Computed values

Crystal & System & Method & Remark & Soft-mode wavenumber along a [cm-1] & Soft-mode wavenumber along b [cm-1] & Soft-mode frequency ω_s in the c direction [cm-1] & a-axis soft-mode contribution normalized to the a-axis ionic dielectric constant & Proportion of the ionic dielectric response along b arising from the soft phonon & Ratio of the soft-mode dielectric strength to the ionic permittivity along c \\
\hline
cell of 16 CaO formula units in the NaCl structure with 4 Zn substituting for Ca & one quasi-random cell, stress-free, space group Cm, pseudocubic axes a ≤ b ≤ c & DFT (LDA) & the same calculation in r2SCAN+rVV10 missed its lab check; functionals give different space groups; the cell is polar, so this may be a frozen ferroelectric's response & 70 & 70 & 59 & 0.32 & 0.32 & 0.16 \\
TiO2:Nd,H (rutile, 1 Nd_Ti + 1 H_i in 16 f.u.) & lowest arrangement found, stress-free, space group P1, the ideal rutile cell's axes a ≤ b & DFT-PBEsol & the same calculation in r2SCAN+rVV10 missed its lab check; the rutile cell is partly reconstructed; the rutile cell can't hold a distortion that may lower it; the cell is polar, so this may be a frozen ferroelectric's response; undoped rutile TiO2 comes out much too soft & 108 & 46 & 46 & 0.11 & 0.20 & 0.15 \\